Simulation summary

Calculations on C7Sc2Ti6 (space group C2/m, No. 12) with DFT-r2SCAN (remark: the magnetic order is undecided) yield a highest magnetic moment on any atom of 0.07 μ_B, a magnetic polarization J of 0.06 T and an absolute value of the spin polarization at EF of 25 %.
With r2SCAN+rVV10, we obtain for S29Ta14 (space group P1, No. 1) a highest magnetic moment on any atom of 0.28 μ_B, a magnetic polarization J of 0.00 T, an absolute value of the spin polarization at EF of 0.00 % and an energetic preference for ferromagnetism over the lowest-lying alternative ordering of -7 meV per magnetic atom.